Calculated properties

crystal, space group, system, functional, remark, result
Mn2Ni3Ge (manganese nickel germanide), No. 194, -, PET-OMat-S (machine-learned potential), -, volume 13 Å³/atom
stannite Cu2ZnSiTe4, No. 121, +3% uniaxial strain parallel to [110], PET-MAD-S 1.6 (machine-learned potential), -, volume 27 Å³/atom
ScGeSbS4, No. 160, -, SCAN, -, harmonic average of the effective mass of holes over crystal directions 0.653 m₀
ordered Mg0.25Cd0.75Se0.25Te0.75, No. 38, -, WC, -, harmonic average of the effective mass of holes over crystal directions 0.216 m₀
LiZrRhPb, F-43m, -, PET-OMat-S (machine-learned potential), without LO-TO splitting, highest-frequency Γ mode without LO–TO splitting 351 cm⁻¹
intermetallic Fe4Ir2GaSn, No. 115, -, PBEsol, -, density of states within about 0.2 eV of the Fermi energy 0.558 states/eV per atom; spin polarisation of the electronic states near the Fermi level -36.05 %; G_Hill 54.38 GPa; modulus of elasticity (Hill average) 150.2 GPa; single-crystal elastic constant C11 328.1 GPa; single-crystal elastic constant C12 111.5 GPa
MnFe, Pmma, -, PET-OMat-S (machine-learned potential), -, formation energy from the elements 0.0 eV per atom
C12H24MnN6O2S4, No. 14, at 4 GPa, PBEsol+SOC, -, total magnetic moment per atom 0.1 Bohr magnetons per atom